[PET-OMat-S (machine-learned potential)] tetragonal Mo-Sn compound MoSn5 (1 0 0) surface [I4/mcm, #140], 3.6 Å film: surface energy = 0.7 J m⁻²
[DFT-HSE06] orthorhombic ordered Sn0.5Ge0.5O2 (0 0 1) surface [Pmmm, #47], 9.8 Å film: VBM depth below vacuum = 7.8 eV
[AM05] orthorhombic Hf-V-Mo compound HfVMo14 [Cmmm, #65], neutral vacancy on the Mo sublattice (v_Mo) (site 6 of 6), 32-atom cell: DOS near EF (about ±0.4 eV) = 0.656 states/eV per atom
[vdW-DF-cx] orthorhombic Hf5ZrC3N3 [Amm2, #38], neutral Zr on the Hf site (Zr_Hf) (next to 4 C and 2 N), 24-atom cell, from the pure elements (remark: doubtful: it includes the strain energy of another functional's geometry): defect formation energy = 0.1 eV
[r2SCAN+rVV10] tetragonal Cs2PdI2Br4 [I4/mmm, #139], S atom occupying a Br lattice site (S_Br), 1 in 16: substitutional energy = 2.0 eV
[DFT-HSE06] Cs3H2F [P-3m1], neutral F vacancy, 24-atom cell, from the pure elements (remark: doubtful: it includes the strain energy of another functional's geometry): defect formation energy = 6.0 eV
[DFT-r2SCAN] tetragonal ordered Mg0.5Cd0.25Zn0.25O (1 0 0) surface [I-42m, #121], 11.8 Å film: VBM depth below vacuum = 6.3 eV
[DFT-r2SCAN] monoclinic CsAuTe2Se (1 1 0) surface [C2/c, #15], 11.6 Å film: VBM depth below vacuum = 4.2 eV
[DFT (LDA)] HfZr3SeTe7 [Pm], neutral Te vacancy (site 5 of 7), 24-atom cell: DOS near EF (about ±0.4 eV) = 0.475 states/eV per atom
[vdW-DF] beta-Li3TaO4 [C2/c], V substituting for Ta, 1 in 4 (remark: doubtful: it includes the strain energy of another functional's geometry): substitutional energy = 1.9 eV
[PBEsol+DMFT] hexagonal Mn-Fe compound MnFe (11-20) surface [P-6m2, #187], 4.9 Å film: highest long-lived on-site d-electron moment in the paramagnetic (PM) phase = 3.101 μB, largest instantaneous d-shell magnetic moment = 3.389 μB
[DFT-r2SCAN] monoclinic Ag-Zn-Ga compound Ag2Zn8Ga (1 0 0) surface [C2/m, #12], 13.4 Å film: surface energy = 1.1 J m⁻²
[DFT-r2SCAN] Ta4Ti3VFe4 [P2/m] (remark: doubtful): volume per atom = 15 Å³ per atom
[DFT-r2SCAN] CsRbMgSn [Amm2], P substituting for Sn (site 1 of 2), 1 in 8 (remark: doubtful): substitutional energy = -0.4 eV
[PET-OMat-S (machine-learned potential)] orthorhombic V-Pt-Ga compound VPtGa [Cmcm, #63], neutral Pt on the Ga site (Pt_Ga), 24-atom cell, from the pure elements: defect formation energy = -0.3 eV
[rVV10] NdBr3 [Cmcm], sheet, 1 layer: average nearest-neighbor distance = 2.988 angstrom, out-of-plane distance between the outermost atoms = 4.361 angstrom, cell length a = 4.135 angstrom, unit-cell edge length b = 9.188 angstrom
[DFT-r2SCAN] tetragonal La-Cu-Zn compound La5Cu4Zn (1 0 1) surface [P4/mmm, #123], 7.1 Å film (remark: doubtful): DOS near EF (about ±0.2 eV) = 1.004 states/eV per atom
[SOGGA] Ag2ZnF5 [Cmcm], (001) surface, 10.6 Å film (remark: doubtful: it includes the strain energy of another functional's geometry): surface energy = 0.2 J m⁻²
[DFT-r2SCAN] tetragonal ordered LaNiGe0.5Si0.5 [P4mm, #99]: cell length a = 4.209 angstrom, lattice constant c = 6.966 angstrom
[DFT-PBEsol] tetragonal Pd-Ag-Sn compound PdAgSn4 (1 0 1) surface [P4/mmm, #123], 11.4 Å film (remark: doubtful): DOS near EF (about ±0.2 eV) = 0.473 states/eV per atom
[DFT-HSE06] rhombohedral ordered In0.2Al0.8As0.8Sb0.2 [R3m, #160]: calculated smallest direct gap = 1.302 eV
[PET-OMat-S (machine-learned potential)] tetragonal Mn-Fe-Pt-Ni compound Mn2FePtNi2 [P4mm, #99]: lowest optical phonon frequency at Γ (imaginary shown as negative) = 79.35 cm^-1
[DFT-HSE06] monoclinic iron chromium selenide (FeCr2Se4) [C2/m, #12], (0 1 0) surface plane, 3.6 Å film: VBM depth below vacuum = 5.6 eV
[DFT-HSE06] hexagonal Ti-In compound Ti4In3 [P63/m, #176]: calculated band gap = 0.0 eV
[HISS] corundum-type vanadium sesquioxide (10-11) surface, 6.0 Å film (remark: doubtful: it includes the strain energy of another functional's geometry): surface energy = 2.1 J m⁻²
[DFT-PBEsol] orthorhombic Rh-Al compound RhAl3 [Pnma, #62]: density = 4.892 g/cm^3, average nearest-neighbor distance = 2.517 angstrom, cell length a = 7.009 angstrom, unit-cell edge length b = 7.610 angstrom, lattice constant c = 4.680 angstrom, average bond length from Al to its 12 closest atoms = 2.849 angstrom
[PET-OMAD-S (machine-learned potential)] In3AlSb2As2 [Amm2]: volume per atom = 30 Å³ per atom
[SOGGA] rhombohedral barium nickel oxide (Ba6Ni5O15) [R32, #155], neutral vacancy on the Ba sublattice (V_Ba) (8-fold site), 26-atom cell: calculated ε(lowest unoccupied) − ε(highest occupied) = 0.184 eV
[PBEsol+D3] rhombohedral NaLuPo2 [R-3m, #166]: orientationally averaged effective hole mass (harmonic average) = 0.174 m0
[DFT-HSE06] monoclinic lead tin selenide (PbSn5Se6) [C2/m, #12], (0 1 0) surface plane, 19.0 Å film: calculated band gap = 0.2 eV
[DFT-r2SCAN] manganese platinum selenide (MnPt2Se6), two-dimensional structure: calculated maximum bandgap in the neighbourhood of the Fermi energy = 0.814 eV, calculated ε(lowest unoccupied) − ε(highest occupied) = 0.814 eV
[DFT-PBEsol] orthorhombic copper(III) oxide (Cu2O3) [Cmmm, #65], Cd atom occupying a Cu lattice site (Cd_Cu) (site 2 of 3), 1 in 12: DOS near EF (about ±0.4 eV) = 0.635 states/eV per atom, electron spin polarization in an energy window around EF = -4.21 %, net spin magnetic moment per cell = 2.062 μB, largest on-site spin moment = 0.133 μB